[SevenNet-0 (machine-learned potential)] Y4HfTiIr2Si4 in I-42m: polycrystalline transverse sound velocity = 1.984 km s⁻¹, elastic Debye temperature θD = 245.9 K
[DFT-PBEsol] Sc3In3Ga2N8 in P2/m, Si substituting for Ga (site 2 of 2), 1 in 4 (remark: doubtful): ΔE_sub = -0.06 eV